Sn₂TeSe₆ (C2/m) by HSE06+D3 → volume 27.3 Å³ per atom
LiSi₂As₃ (Imm2) by HSE → volume 21.4 Å³ per atom
ScGe (P2₁/m) by SOGGA → volume 18.5 Å³ per atom
MnPt₇Ge₂ (I4/mmm) by GGA-PBEsol → volume 15.7 Å³ per atom
PdAuSn6Sb2 (C2) by GGA-PBEsol → volume 24.3 Å³ per atom
Pt₁₆BiSb (C2/m) by GFN1-xTB (tight binding) → volume 17.0 Å³ per atom
Ba3SrSb4H4 (P1) by GGA-PBEsol → volume 26.7 Å³ per atom
SmCoSb₂ (P4/nmm) by GGA-PBEsol → volume 22.4 Å³ per atom